Computed values

Formula & Space group & System & Method & Result \\
\hline
Fe8Co15B6 & Fm-3m & - & DFT-r2SCAN & net moment 1.52 μB/atom \\
Al4 Au1 Rh5 & P4/mmm & - & DFT-r2SCAN & density 9.92 g/cm³; cohesive energy 5.41 eV/atom; states at Fermi level 0.309 per eV per atom \\
Ba1 Be3 H1 O4 & Pmn21 & - & DFT-r2SCAN & volume 9.7 Å³/atom \\
GaP with 2×10¹⁶ cm⁻³ Mg at +0.6% strain & - & - & effective-mass theory with HSE06 parameters & rms radius 2.55 nm \\
Lu2ScNi2 & R-3 & - & DFT-r2SCAN & volume 19.6 Å³/atom \\
Co2FeSi & Fm-3m & - & DFT-r2SCAN & calculated band gap 0.00 eV \\
F2 Te1 Th1 & Cmcm & - & r2SCAN+D4 & energy of formation -3.32 eV/atom \\
Ag1 In1 Mg2 Te4 & Pc & H at an interstitial site & the study of a defect (r2SCAN, against HSE06's band edges) & defect's formation energy in mid-gap, under the growth that favours it 1.71 eV; formation energy of interstitial H⁺ at the valence-band top 0.75 eV \\